DFT results

formula & case & functional & remark & spin-only total magnetic moment of the supercell, charge state -2 [μ_B] & shortest bond length of the As atom, to Si, charge state -2 [Å] & atomic charge of As in the intrinsic atomic orbital basis, charge state -2 [e] \\
\hline
a Si dangling bond (backed by two Si and one O) with As in place of the Si near the interface of Al2O3 on Si(001) & 0.6 Å into the Si from interface 2, the lower (001) face of Si against Al2O3 & hybrid DFT (HSE06) & one site in one model & 0.00 & 2.330 & -0.42 \\